Computed values

When amorphous BeO on GaN is calculated with r2SCAN with hybrid band edges (remark: a learned potential made the glass), the hole injection barrier is 2.047 eV.

When the interface of strontium titanate with lead metastannate, (001) orientation, at the in-plane lattice constant of KTaO3 is calculated with a dielectric-dependent hybrid + SOC, the valence band offset ΔEv (positive if lower in the second layer) is -0.215 eV, the calculated energy gap of the first layer is 3.371 eV and the calculated energy gap of the second layer is 3.183 eV.

When the niobium(110)/beryllium oxide (10−10) (wurtzite structure) interface is calculated with r2SCAN+rVV10 with HSE06 band edges, the electron Schottky barrier is 4.75 eV.

We ran r2SCAN+rVV10 with HSE06 band edges on a dimolybdenum nitride (101) contact on magnesium germanide (110) (remark: this method failed a lab check: a barrier's change between two metals on one substrate) and found that its electron Schottky barrier is 0.34 eV and its hole Schottky barrier is 0.08 eV.

When the interface of Bi0.5La0.5GaO3 with Ag0.5K0.5SbO3, (001) orientation, at the in-plane lattice constant of Bi0.5La0.5GaO3 is calculated with a dielectric-dependent hybrid + SOC, the valence band offset ΔEv (positive if lower in the second layer) is 0.207 eV, the calculated energy gap of the first layer is 4.082 eV and the calculated energy gap of the second layer is 1.195 eV.

When NbGa3(101)/RbSmS2(0001) is calculated with r2SCAN+rVV10 (remark: this method failed a lab check: work of separation), the work of separation is 0.27 J/m^2.

When monolayer zirconium triselenide contacted by osmium(0001) is calculated with r2SCAN+rVV10 (remark: the sheet didn't stay whole), the work of adhesion W_adh for rigid separation is 2.046 J/m^2, the interface distance d is 2.444 angstrom, the contact work function is 5.497 eV and the change in E_vac after adding the 2D layer is -0.592 eV.

We ran r2SCAN+rVV10 on zinc silicon nitride (010)/cubic carbon(100) and found that its work of separation is 4.62 J/m^2, its smallest cross-interface atomic separation is 1.51 angstrom and its potential step due to the interface dipole is -1.68 eV.

When barium chloride (001)/rhombohedral gallium oxide (10-11) is calculated with r2SCAN+rVV10, the work of separation is 0.62 J/m^2, the smallest cross-interface atomic separation is 2.31 angstrom and the potential step due to the interface dipole is -1.02 eV.

When a copper diselenide/zinc oxide (0001) stack is calculated with DFT-r2SCAN, the interface energy is 1.10 J/m^2.

We ran r2SCAN+rVV10 with HSE06 band edges on the beryllium(0001)/lanthanum oxide (0001) (A-type sesquioxide structure) interface and found that its electron Schottky barrier is 2.37 eV.

We ran r2SCAN with hybrid band edges on amorphous terbium titanate deposited on gallium nitride (remark: a learned potential made the glass; this method failed a lab check: barrier for electrons; 4f levels left out) and found that its electron injection barrier is 0.938 eV.

We ran r2SCAN with HSE06's opening on amorphous SiO2/largely crystalline HfO2 with a layer of Sn oxide (remark: a learned potential made the glass) and found that its calculated Eg(slab) is 3.574 eV.

We ran r2SCAN with HSE06 band edges on a titanium monosilicide/Ga2AsP(110) stack (remark: this method failed a lab check: a barrier's change between two contacts on one III–V crystal; this method failed a lab check: a barrier's change between two nitrides or other such compounds on Si or Ge) and found that its electron Schottky barrier is 0.85 eV and its hole Schottky barrier is 0.96 eV.

We ran r2SCAN+rVV10 with HSE06 band edges on the niobium(110)/strontium fluoride (110) (fluorite structure) interface and found that its electron Schottky barrier is 2.71 eV.

When monoclinic zirconia(11-1)/cesium lead fluoride (100) is calculated with r2SCAN+rVV10, the work of separation is 0.97 J/m^2, the smallest cross-interface atomic separation is 2.08 angstrom and the potential step due to the interface dipole is 1.35 eV.

When a hafnium digermanide (010) contact on c-BN(110) is calculated with r2SCAN+rVV10 with HSE06 band edges (remark: this method failed a lab check: a barrier's change between two metals on one substrate), the electron Schottky barrier is 2.58 eV and the hole Schottky barrier is 3.21 eV.

When the amorphous zirconia–crystalline Zr3TiC4 interface, interfacial oxygen 7 nm⁻² is calculated with r2SCAN with HSE06 band edges (remark: a learned potential made the glass; doubtful), the hole Schottky barrier is 4.038 eV.

We ran DFT-r2SCAN on the amorphous zirconia–crystalline tantalum carbide interface, interfacial oxygen 7 nm⁻² (remark: a learned potential made the glass) and found that its separated-electrode WF is 5.431 eV.

When the amorphous alumina–largely disordered Au3Zr interface, interfacial oxygen 2 nm⁻² is calculated with r2SCAN with HSE06 band edges (remark: a learned potential made the glass; doubtful), the hole Schottky barrier is 4.373 eV.

When Hg0.5Mg0.5Te/Cd0.8125Mg0.1875Te on CdTe(001) is calculated with HSE06 + SOC, the conduction band offset ΔEc (positive if lower in the first layer) is 0.323 eV, the valence band offset ΔEv (positive if lower in the second layer) is 0.067 eV, the calculated energy gap of the first layer is 1.164 eV and the calculated energy gap of the second layer is 1.555 eV.

We ran r2SCAN with HSE06 band edges on crystalline Cu3Ta on amorphous HfSiO4 (remark: a learned potential made the glass; doubtful) and found that its hole Schottky barrier is 4.502 eV.

We ran r2SCAN+rVV10 on Pd(111) on MgWO4(010) (wolframite structure) and found that its interface spacing is 2.19 angstrom.

We ran a dielectric-dependent hybrid + SOC on the interface of β-Al1.5In0.25Ga0.25O3 with β-Ga1.25Al0.75O3, (−201) orientation, at the in-plane lattice constant of β-Ga1.25Al0.75O3 and found that its conduction band offset ΔEc (positive if lower in the first layer) is -0.410 eV, its calculated energy gap of the first layer is 6.365 eV and its calculated energy gap of the second layer is 5.946 eV.

When P42/mnm MgF2(100) on Im-3m Nb(100) is calculated with r2SCAN+rVV10 (remark: this method missed its lab check), the normal component of the film's electronic dielectric tensor is 1.96.

When bcc tungsten(100)/indium tantalate (010) is calculated with r2SCAN+rVV10 (remark: this method failed a lab check: work of separation), the work of separation is 2.92 J/m^2.

We ran DFT-r2SCAN on substitutional boron on the Si site at the NiSi2(111)/Si(111) interface, type-B orientation (1.95×10¹⁴ per cm²) (remark: a lone dopant may differ; an idealized interface; this method failed its lab check) and found that its substitutional impurity energy in the bulk of the silicon, referenced to the principal interfacial site is 0.16 eV, its relative energy ΔE (Si site, Si atomic layer 6, main interface site = 0) is 0.15 eV, its E_rel (substitutional, Si atomic layer 3, main interface site = 0) is 0.13 eV, its E(Si site, 2nd atomic layer of Si) − E(main interface site) is 0.02 eV, its energy with respect to the main interfacial site when replacing Si in the first atomic layer of silicon is 0.00 eV and its E_rel (replacing Si, NiSi2 atomic layer 3, ref. main interface site) is 0.65 eV.

We ran DFT-r2SCAN on Re3Pt on amorphous SiO2 (remark: a learned potential made the glass) and found that its Φm,eff is 4.453 eV, its separated-electrode WF is 4.779 eV and its work of adhesion Wad for rigid separation is 0.744 J/m^2.

When a zirconium disilicide/silicon(110) stack, with Sn segregation is calculated with DFT-r2SCAN, the interface energy is 1.28 J/m^2.

When a ZrNi3/AlGaAs2(001) stack is calculated with DFT-r2SCAN, the interface energy is 0.86 J/m^2.

When Im-3m W(100) on P41212 SiO2(001) is calculated with r2SCAN+rVV10 with HSE06 band edges (remark: this method failed a lab check: a barrier's change between two metals on one substrate), the electron Schottky barrier is 2.85 eV and the hole Schottky barrier is 4.71 eV. As measured, W on SiO2 (amorphous) has a Schottky barrier for electrons of 3.6 eV (film).

When Pm-3m RbAu(100) on Fm-3m NiO(100) is calculated with r2SCAN+rVV10, the work of separation is 0.56 J/m^2, the smallest cross-interface atomic separation is 2.77 angstrom and the potential step due to the interface dipole is 0.02 eV.